DFT-PBEsol run on AsNa3S3 (R3c) finished: ΔEf = -0.85 eV per atom